First-principles data

compound  space group  case  theory  electron effective mass [m_e]
Sc2In2P3F3  C2  +3% uniaxial strain along [010]  r2SCAN  0.30